Calculated properties

Q: What does r2SCAN give for GeMoO6Sn (No. 102)?
A: The 298 K rms displacement ⟨u_c²⟩^(1/2) of tin atoms is 0.049 Å, the r.m.s. amplitude of thermal vibration of Sn transverse to the c-axis at T = 298 K is 0.056 Å, the 298 K rms displacement ⟨u_c²⟩^(1/2) of germanium atoms is 0.051 Å, the r.m.s. amplitude of thermal vibration of Ge transverse to the c-axis at T = 298 K is 0.057 Å, the 298 K rms displacement ⟨u_c²⟩^(1/2) of molybdenum atoms is 0.048 Å and the r.m.s. amplitude of thermal vibration of Mo transverse to the c-axis at T = 298 K is 0.054 Å.

Q: What does r2SCAN give for Ga6Mn5 (No. 12)?
A: The Mn a-axis RMS displacement at 298 K is 0.085 Å, the r.m.s. amplitude of vibration of manganese parallel to the b axis at 298 K is 0.082 Å, the 298 K rms displacement ⟨u_c²⟩^(1/2) of manganese atoms is 0.086 Å, the Ga a-axis RMS displacement at 298 K is 0.088 Å, the r.m.s. amplitude of vibration of gallium parallel to the b axis at 298 K is 0.083 Å and the 298 K rms displacement ⟨u_c²⟩^(1/2) of gallium atoms is 0.090 Å.

Q: What does r2SCAN give for β-copper tetraborate?
A: The Cu a-axis RMS displacement at 298 K is 0.055 Å, the r.m.s. amplitude of vibration of copper parallel to the b axis at 298 K is 0.078 Å, the 298 K rms displacement ⟨u_c²⟩^(1/2) of copper atoms is 0.052 Å, the B a-axis RMS displacement at 298 K is 0.056 Å, the r.m.s. amplitude of vibration of boron parallel to the b axis at 298 K is 0.058 Å and the 298 K rms displacement ⟨u_c²⟩^(1/2) of boron atoms is 0.056 Å.

Task: estimate the r2SCAN result for F12Np2Sr (No. 140).
Answer: 298 K rms displacement ⟨u_c²⟩^(1/2) of strontium atoms 0.096 Å, r.m.s. amplitude of thermal vibration of Sr transverse to the c-axis at T = 298 K 0.100 Å, 298 K rms displacement ⟨u_c²⟩^(1/2) of neptunium atoms 0.105 Å, r.m.s. amplitude of thermal vibration of Np transverse to the c-axis at T = 298 K 0.092 Å, 298 K rms displacement ⟨u_c²⟩^(1/2) of fluorine atoms 0.155 Å and r.m.s. amplitude of thermal vibration of F transverse to the c-axis at T = 298 K 0.141 Å